triclinic PS₄Sb (P1̄), Co replacing Sb (CoSb), atomic position 2i: 0.41, 0.48, 0.84
functional: r²SCAN+rVV10 with HSE06 band edges
remark: further charges may be stable
ε(0/−1) − E_v: 1.18 eV
E_c − ε(0/−1): 1.56 eV

Si, Ge hopping between interstitial positions, diamond-cubic, q=+2
functional: RPA+ on r²SCAN's orbitals
remark: In r2SCAN, at the highest saddle, a mostly empty level lies below the host's valence edge, so the defect may not quite hold this charge there; r2SCAN's gap at that k-point is only 0.28 eV in one structure, and the RPA is unsure at small gaps
3D migration barrier: 1.33 eV